First-principles data

r2SCAN gives an H atom (neighbours Zn at 1.66 Å (which has 4 O); nearest O at 2.10 and 2.19 Å) at interstitial H (charge 0; as H on metal; nearest metals Zn at 1.7 Å, Ga at 2.2 Å, Ga at 2.7 Å, In at 2.9 Å and Zn at 3.2 Å) in amorphous InGaZnO4 quenched at 3 K/ps (remark: a learned potential made the glass; this form is never the stable one in HSE06) an isotropic ¹H hyperfine coupling of 804 MHz, a principal ¹H hyperfine value (smallest in size) of 802 MHz, a principal ¹H hyperfine value (middle in size) of 803 MHz and a principal ¹H hyperfine value (largest in size) of 806 MHz.